Calculated properties

rev-vdW-DF2//r²SCAN+rVV10 predicts that the reaction SiH2Cl2(g) → SiH2Cl* + Cl* (dissociative adsorption; SiH2Cl goes to the Sn atom and Cl to the Si atom) at the two atoms of one dimer (bare Si and bare Sn) on Si(001)-(2×1):H surface, apart from the reacting sites (cell cross-section 2.36 nm² parallel to the surface) (remark: r2SCAN+rVV10 missed its lab check on barriers; a barrierless path may exist) has a transition-state energy relative to the adsorbed state of 0.45 eV, an energy of the transition state above the separated reactants of 0.03 eV, a reverse activation barrier E_a(rev) of 1.61 eV and an overall kinetic barrier (largest cumulative energy climb between any state and a later one) of 0.45 eV.

optB88-vdW//rev-vdW-DF2 gives the conversion of surface-bound CO to surface C and surface O on molybdenum (110) already carrying 7.1 CO per square nanometre (1.12 nm² of surface per periodic cell) (remark: not checked against measurements; the layer rearranges into a higher form than its reference, and a lower one may exist) a Δ_rE for separately adsorbed species of -1.61 eV.